PBEsol predicts that HfAuZnIn (F4̄3m, #216) (remark: doubtful: two programs disagree under PBEsol) has an electron-phonon coupling constant λ of 0.498.

GFN1-xTB (tight binding) predicts that Ge5Si3 (R3m) has a volume per atom of 23.5 Å3/atom.